First-principles data

gas-phase reaction Fe(vtms)(CO)4 → Fe(CO)4 + SiMe3(vinyl), vtms: vinyltrimethylsilane / ωB97M(2)//PBE0-D3(BJ) (remark: this method missed its lab check; far from the other functionals; a ground state's spin is unsure) / BDE_298: 228.0 kJ/mol
the gas-phase reaction SbMeCl2 → SbCl2 + Me / CCSD(T)//PBE0-D3(BJ) / BDE_298: 247.8 kJ/mol
gas-phase reaction Si(OtBu)4 → Si(OtBu)3 + OtBu / ωB97M-V//PBE0-D3(BJ) (remark: not checked against measurements) / BDE_298: 542.9 kJ/mol / reaction Gibbs free energy at 298 K and 1 bar: 475 kJ/mol / reaction Gibbs free energy at 500 K and 1 bar: 428 kJ/mol / reaction Gibbs free energy at 700 K and 1 bar: 380 kJ/mol
gas-phase reaction SnMe3(OEt) → SnMe2(OEt) + Me / ωB97M(2)//PBE0-D3(BJ) / BDE_298: 293.5 kJ/mol
gas-phase reaction GaCl3(SMe2) → GaCl3 + Me2S / r2SCAN-D4//PBE0-D3(BJ) (remark: this method missed its lab check) / BDE_298: 115.6 kJ/mol
gas-phase reaction TiI(OMe)3 → TiI(OMe)2 + OMe / r2SCAN-D4//PBE0-D3(BJ) (remark: not checked against measurements) / BDE_298: 396.7 kJ/mol
gas-phase reaction Se(iPr)Cl → SeCl + iPr / ωB97M-V//PBE0-D3(BJ) / BDE_298: 248.6 kJ/mol / reaction Gibbs free energy at 298 K and 1 bar: 196 kJ/mol / reaction Gibbs free energy at 500 K and 1 bar: 160 kJ/mol / reaction Gibbs free energy at 700 K and 1 bar: 124 kJ/mol
gas-phase reaction Si(NEtMe)(OMe)3 → Si(OMe)3 + NEtMe / PBE0-D3(BJ) (remark: not checked against measurements) / BDE_298: 404.2 kJ/mol / entropy change of the reaction at 298 K and 1 bar: 204 J/(mol K)
gas-phase reaction Ti(NMe2)4(PMe3) → Ti(NMe2)4 + PMe3 / r2SCAN-D4//PBE0-D3(BJ) (remark: not checked against measurements) / BDE_298: 17.8 kJ/mol
gas-phase reaction CoCp(CO)(SMe2) → CoCp(SMe2) + CO / r2SCAN-D4//PBE0-D3(BJ) (remark: this method missed its lab check; a ground state's spin is unsure) / BDE_298: 195.9 kJ/mol
gas-phase reaction Ge(NMe2)(OiPr)3 → Ge(OiPr)3 + NMe2 / ωB97M(2)//PBE0-D3(BJ) (remark: not checked against measurements) / BDE_298: 328.9 kJ/mol
gas-phase reaction B(NH2)2(NMe2) → B(NH2)(NMe2) + NH2 / PBE0-D3(BJ) (remark: not checked against measurements) / BDE_298: 498.8 kJ/mol / entropy change of the reaction at 298 K and 1 bar: 169 J/(mol K)